Computed values

[PBE] CeCuGeH [#164]: theoretical energy band gap = 0.17 eV